Calculated properties

Ag2PdSn (space group P-6m2), In substituting for Pd, 1 in 9 by HISS (remark: doubtful) → N(E) within ~0.4 eV of EF 0.322 states/eV per atom
Ag1 Sb1 Te2 (space group P3̄m1, #164) by TM → N(E) within ~0.4 eV of EF 0.498 states/eV per atom
Ir1 La1 Y1 Zn1 (space group F4̄3m, #216), Lu at the La position (Lu_La), 1 of 8 replaced by HSE12s → N(E) within ~0.4 eV of EF 0.459 states/eV per atom
Hf1 In1 Mn1 S3 (space group Cmcm, #63), neutral In vacancy (V_In), simulation box of 36 atoms by vdW-DF2 (remark: not the ground state) → N(E) within ~0.4 eV of EF 0.359 states/eV per atom, spin polarization near EF -74.25 %, net magnetic moment of the simulation cell (spin only) 24.86 μB, largest on-site spin moment 3.667 μB